derived from HSE06 and from r²SCAN's bands fitted to HSE06's (with spin-orbit coupling) run on LuAgCd3Se5 in P3m1, temperature: 300, bands: hse06, carriers: electrons, doping: 19 finished: calculated band gap with SOC = 1.44 eV
derived from HSE06 and from r²SCAN's bands fitted to HSE06's (with spin-orbit coupling) run on kesterite-type Cu2S4SiZn, temperature: 300, bands: hse06, carriers: holes, doping: 19 finished: calculated band gap with SOC = 2.97 eV [experiment: Cu2S4SiZn (β): optical gap = 3.2 eV (powder, approximate, edge from α/β mixture, diffuse reflectance)]
derived from HSE06 and from r²SCAN's bands with HSE06's correction to the gap (with spin-orbit coupling) run on LiSe2Sm in P3m1, temperature: 300, carriers: holes, doping: 19 (remark: 4f levels left out) finished: calculated band gap with SOC = 2.67 eV